LAK on r²SCAN geometries predicts that a Zn atom (bonded to 4 O at 1.92 to 2.10 Å) in low-density a-InGaZnO4 (ρ = 5.53 g/cm³) (undefected host, quenched structure no. 4) (remark: such values missed their lab check; a learned potential made the glass; the sign means little, as η is near 1) has a QCC C_Q for Zn-67 of 21.9 MHz. binary-encounter-Bethe (BEB) theory on Hartree-Fock orbitals with an ωB97M-V threshold gives gaseous IrCl(PF3)2 (name: chlorobis(trifluorophosphine)iridium) (remark: not checked against measurements; Hartree-Fock's electronic state may differ from DFT's) a total electron-impact ionization cross section at 70 eV of 16.9 Å², a total electron-impact ionization cross section at 100 eV of 17.5 Å², a total electron-impact ionization cross section at 200 eV of 15.3 Å², a total electron-impact ionization cross section at 500 eV of 9.73 Å² and a total electron-impact ionization cross section at 1000 eV of 6.11 Å². detailed balance with unit sticking on optB88-vdW//rev-vdW-DF2 predicts that PF3 on Si-terminated h-MoSi2(10-11) (remark: the same calculation in rev-vdW-DF2 missed its lab check on binding energies) has a log10 of the desorption rate constant in s⁻¹ at 200 °C of 6.8, a log10 of the desorption rate constant in s⁻¹ at 300 °C of 8.5 and a log10 of the desorption rate constant in s⁻¹ at 400 °C of 9.7. HSE06 on r²SCAN geometries predicts that a Zn atom (bonded to 5 O at 1.97 to 2.45 Å) in amorphous gallium zinc oxide with an atomic Ga:Zn ratio of 1:2 (undefected host, quenched structure no. 2) (remark: such values missed their lab check; a learned potential made the glass) has a QCC C_Q for Zn-67 of 28.5 MHz. transition-state theory on r²SCAN+rVV10 (no better than guessing on published processes) gives the initial uptake of tetrakis(dimethylamido)zirconium after the inhibitor aniline (100 Pa; a full layer wherever it stays) on bare tungsten(110) versus amorphous SiO2, OH coverage 4.1 nm⁻² (p_precursor = 10 Pa) (remark: this method missed its lab check on sticking probabilities; first steps on ideal surfaces, not a film's selectivity; one patch of a glass that a learned potential made; the slab has a lower form; this approach missed its lab check on selectivity; uptake on SiO2 may be too high; uptake on W(110) is rough) a lg of the substrate-to-substrate uptake rate ratio, W(110) divided by SiO2, T = 150 °C of -3.9, a lg of the substrate-to-substrate uptake rate ratio, W(110) divided by SiO2, T = 250 °C of -5.3 and a lg of the substrate-to-substrate uptake rate ratio, W(110) divided by SiO2, T = 350 °C of -6.2. rev-vdW-DF2 predicts that Sc_Si in the surface plane of C54-TiSi2(111) (Si termination) (crystal axes a, b, c in order of increasing length) (remark: this method missed its lab check on pure metals; the clean surface is partly reconstructed) has a substitution energy of Sc for Si relative to bulk Sc and bulk Si of 0.07 eV and an E_seg (vs. equivalent site 4.4 Å deep, negative when this site is preferred) of -0.85 eV. PBEsol on HSE06 geometries gives the V_Si–V_C pair in 3C-silicon carbide (F-43m, cubic) (3C polytype, charge +1, spin 3/2, about C3v symmetry, nucleus: Si with 3 C at 1.86 to 1.87 Å, 3.78 Å from the atom with the most spin, mean of 3 alike) (remark: a state with opposed spins is lower; not HSE06's ground state) a site spin magnetisation (Voronoi-cell integration) of 0.018 electrons. HSE06-D3(BJ)//r²SCAN+rVV10 predicts that gaseous InF2(CH3) (remark: only r2SCAN+rVV10 has a lab check's verdict) has an E(dimer) − 2E(monomer), per dimer of -2.00 eV. transition-state theory on r²SCAN-D4//PBE0-D3(BJ) gives the gas-phase reaction W(OEt)5 → WH(OEt)4 + MeCHO (remark: not checked against measurements; the saddle lies below the separated products) a decadic logarithm of k∞ in s⁻¹ at a temperature of 200 °C of -3.9, a decadic logarithm of k∞ in s⁻¹ at a temperature of 300 °C of -0.9 and a decadic logarithm of k∞ in s⁻¹ at a temperature of 400 °C of 1.2. r²SCAN+rVV10 gives an inhibitor layer of benzenethiol (bound by PhSH + OH* → C6H5S* + H2O) on amorphous Al2O3 with 7.2 OH per nm² (1.11 nm² cell) (remark: this method missed its lab check on layers' densities and losses; one patch of a glass that a learned potential made; the slab has a lower form) a reaction energy per added molecule from 0 to 0.9 per nm² of -0.19 eV and a reaction energy per added molecule from 0.9 to 1.8 per nm² of -0.07 eV. HSE06 ΔSCF on r²SCAN+rVV10 geometries predicts that an O atom (in C2H6O2Si; bonded to C and Si; accepting an H bond from O; one of 2 alike) of the adsorbed product of the step O-Si(nPr)(OMe)2* + H → O-Si(OMe)2* + C3H8 (earlier: Si(nPr)(OMe)3 binds at O-H and loses OMe as MeOH) on α-cristobalite SiO2(101) with 4.9 single silanols per nm² (coverage 0.61 per nm²) (remark: not checked against measurements; the product may have lower forms) has a core-level O 1s binding-energy shift (relative to O bonded to C and Si in gaseous Si(nPr)(OMe)3) of 0.64 eV. HSE06-D3(BJ)//r²SCAN+rVV10 gives the reaction Si(nPr)(OMe)3 → Si(nPr)(OMe)2* + OMe* (Si(nPr)(OMe)3 = trimethoxy(propyl)silane) on a-WO3 surface (4.1 OH nm⁻²) representing the native oxide of tungsten (in-plane cell area 1.46 nm²) (remark: not checked against measurements; one patch of a glass that a learned potential made) a ΔE, separated reactants → adsorbed products of -1.36 eV. DD-RSH-CAM predicts that Mg on Y's site in rhombohedral YOF (R-3m) (remark: a further charge may be stable; this method missed its lab check) has a lowest charge state that is stable of -1 e. r²SCAN+SOC gives Lu4PdGa12 (Im-3m, cubic) (r²SCAN geometry) a vF (Fermi-surface average) of 7.17 ×10⁵ m/s. ωB97M-V/SMD//B3LYP-D4 gives the third intermediate in the aqueous cleavage of the Si-N bond of SiF3-NHSiH3 (a cluster model of silicon nitride) by HF2⁻ with NH4⁺ (3 further explicit waters, etchant at 1 mol/L, its parts already together, associative path; at this point: adduct) a Wiberg bond index of the Si–N bond to the leaving group of 0.43, an IAO charge on the central Si atom of 1.99 e and a charge of the departing N atom in the intrinsic atomic orbital basis of -0.94 e. RPBE on r²SCAN geometries gives niobium in place of an ruthenium atom in amorphous Ru50Ta50 (mean across local environments, one per site) (remark: the same calculation in r2SCAN missed its lab check; a learned potential made the glass; only 2 sites gave a value; sites were chosen for an easy hop of the host's atom) a Q − Q_self for the vacancy hop, with Ru as the self-diffusing atom (barrier difference less binding) of -0.37 eV. LAK on r²SCAN geometries predicts that a Zn atom (bonded to 4 O; 3.59 Å from the defect) at an O vacancy (charge 0; the missing O was bonded to 1 In, 2 Ga and 1 Zn; nearest metals Ga at 1.6 Å, Ga at 1.7 Å, Zn at 1.8 Å, In at 2.8 Å and Ga at 3.2 Å) in amorphous InGaZnO_x (In/Ga/Zn molar ratio 1/3/6) (remark: such values missed their lab check; a learned potential made the glass) has a QCC C_Q for Zn-67 of 50.3 MHz. LAK on r²SCAN geometries gives an O atom (bonded to 4 In at 2.16 to 2.48 Å) in amorphous indium zinc oxide with an atomic In:Zn ratio of 1:1 (undefected host, quenched structure no. 2) (remark: such values missed their lab check; a learned potential made the glass) a nuclear quadrupole coupling constant C_Q of ¹⁷O of 2.54 MHz. DD-r²SCAN gives the point defect Ta_i in baddeleyite-type hafnia (net magnetization 1 μB (q = 0), 0 μB (q = -1)) a generalised configuration coordinate offset ΔQ between the 0 and -1 charge states of 2.05 amu^½ Å and a max. atomic displacement, 0/-1 of 0.10 Å. r2SCAN meta-GGA gives H_i near the interface of Si0.75Ge0.25 pseudomorphically grown on Si(001) (1.3 Å inside the Si0.75Ge0.25 from interface no. 1, bonded to 2 Si for the +1 charge state, to 1 Si for the -1 charge state) (remark: one site in one model; its depth differs with its charge; the same calculation in HSE06 missed its lab check) an effective correlation energy U_eff at charge state 0 of -0.17 eV. DFT (PBEsol) predicts that off-center F on Al's site in Al3Nb (I4/mmm) (the 4d Al site, D022 structure) (remark: not checked against measurements) has a ΔEf relative to the most stable F site (Al-rich limit set by E_f = 0 for a native defect) of 3.77 eV, a ΔEf relative to the most stable F site (Nb-rich limit set by E_f = 0 for a native defect) of 0.27 eV and an E_f − E_f,min for F sites at mid-range chemical potentials of 1.72 eV. r²SCAN+rVV10 gives HfCp2Me2 adsorbed on TiN(111), with a full layer of NH in the places of the next N (non-dissociative adsorption, θ = 1.08 nm⁻²) (remark: an idealized termination) a q_ads (Bader, net) of -0.01 e and an adsorbate-induced work function change of 0.28 eV. HSE06 hybrid DFT gives near-interface N_O with added F in a-SiO2/a-InGaZnO4 (model 2) (3.5 Å deep in a-InGaZnO4, measured from interface 1) (remark: one site in one model; shallow levels aren't counted; includes a wider rearrangement of the stack) a thermodynamically stable charge state with EF at the valence band maximum of amorphous InGaZnO4 of 4 e and a thermodynamically stable charge state for EF at the a-InGaZnO4 CBM of -2 e. r²SCAN-D4//ωB97X-D3(BJ) gives the gas-phase ion-pair formation e⁻ + Ta(NEt)H3 → Ta(NEt)H2⁺ + H⁻ + e⁻ (remark: not checked against measurements) a thermodynamic energy threshold E_thr at 0 K of 9.72 eV.